First-principles data

added Sb atom in a-W50Si20N30, relaxed from the largest voids, mean over sites / r2SCAN (remark: this method missed its lab check; a learned potential made the glass; a lower path may be missing; an estimate, as the glass settled further at some sites; other atoms move most in some hops; single hops understate the barrier to diffusion) / solution energy at the easiest hop's saddle (against bulk Sb): 3.02 eV
added Hf atom in a-W39Si23N38, relaxed from the largest voids, mean over sites / RPBE on r²SCAN geometries (remark: the same calculation in r2SCAN missed its lab check; a learned potential made the glass; the glass settled further at some sites; other atoms move most in some hops; some hops don't start from their lowest state; an estimate, as the glass settled further at some sites; single hops understate the barrier to diffusion) / solution energy at the easiest hop's saddle (against bulk Hf): 0.19 eV
added Nb atom in a-Ru46W28N26, relaxed from the largest voids, mean over sites / r2SCAN (remark: this method missed its lab check; a learned potential made the glass; the glass settled further at some sites; an estimate, as the glass settled further at some sites; single hops understate the barrier to diffusion) / solution energy at the easiest hop's saddle (against bulk Nb): 0.46 eV
added Ir atom in a-TiB2, relaxed from the largest voids, mean over sites / RPBE on r²SCAN geometries (remark: the same calculation in r2SCAN missed its lab check; a learned potential made the glass; the glass settled further at some sites; an estimate, as the glass settled further at some sites; some hops end in hardly any well; single hops understate the barrier to diffusion) / solution energy at the easiest hop's saddle (against bulk Ir): 1.00 eV
an extra Y atom in amorphous Ru80P20, relaxed from the largest voids, mean over sites / PBEsol on r²SCAN geometries (remark: not checked against measurements; a learned potential made the glass; some hops end in hardly any well) / solution energy at the easiest hop's saddle (against bulk Y): 1.57 eV
an extra Sn atom in amorphous NbN, relaxed from the largest voids, mean over sites / r2SCAN (remark: this method missed its lab check; a learned potential made the glass; an estimate, as the glass settled further at some sites; the glass settled further at some sites; single hops understate the barrier to diffusion) / solution energy at the easiest hop's saddle (against bulk Sn): 3.95 eV
added Sn atom in a-WN, relaxed from the largest voids, mean over sites / PBEsol on r²SCAN geometries (remark: the same calculation in r2SCAN missed its lab check; a learned potential made the glass; other atoms move most in some hops; an estimate, as the glass settled further at some sites; the glass settled further at some sites; single hops understate the barrier to diffusion) / solution energy at the easiest hop's saddle (against bulk Sn): 3.30 eV